* amorphous In-Ga-Zn-O (In:Ga:Zn = 4:1:1), In atom (bonded to 5 O; 3.50 Å from the defect) at an O vacancy holding one H (charge -1; as H on metal; the missing O was bonded to 4 In; nearest metals In at 1.9 Å, In at 1.9 Å, In at 2.2 Å, In at 2.7 Å and In at 3.9 Å): HSE06 on r2SCAN geometries (remark: such values missed their lab check, which had only other elements; a learned potential made the glass; it may ionize in a larger cell; metals trap two of the electrons, and in HSE06 such forms are almost never as stable as charge +1) ¹¹⁵In nuclear quadrupole coupling constant (C_Q) 269 MHz